Computed values

At the r2SCAN+rVV10 level, MoF6 adsorbed on monoclinic HfO2(-111) chlorinated to 2.3 Cl/nm² at terminal sites and 6.9 Cl/nm² at bridging sites (1.31 nm² periodic slab model) (remark: includes the strain of a crowded layer) shows a nearest-neighbor distance from the molecule's F to surface Cl of 3.04 angstrom and a net Bader charge on the adsorbed molecule of -0.03 e.